Crystal	Space group	Case	Method	Result
Bi2SbTe3	P-3m1	biaxial ε∥ = -0.8%, (0001) plane	DFT-LDA	computed band gap 0.00 eV
KCaWNbO6	F-43m	at 2.5 GPa	PET-OMAD-S (machine-learned potential)	volume 12.2 Å³ per atom
HfWSbP	Imm2	-	DFT (PBEsol)	mean Fermi velocity 4.268 10⁵ m/s
Cs2RbCl3	I4/mmm	-	DFT (PBEsol)	computed band gap 4.92 eV
HfSiS	P4/nmm	-	PBE+D3(BJ)	lowest optical phonon at the zone centre (negative if imaginary) 104.4 cm⁻¹
In2GaP3	I-4m2	-	PET-MAD-S 1.6 (machine-learned potential)	shear modulus (Hill average) 37.25 GPa; Young's modulus (Hill average) 94.65 GPa; elastic constant C11 124.8 GPa; elastic constant C12 27.41 GPa; elastic constant C13 52.59 GPa; elastic constant C33 104.2 GPa
YGaAl4N6	Cm	biaxial ε∥ = +1%, (001) plane	rev-vdW-DF2	mean electron mass 0.29 electron masses
SnSTe	P3m1	-	vdW-DF-cx	density of states within about 0.4 eV of the Fermi level 0.403 states/eV per atom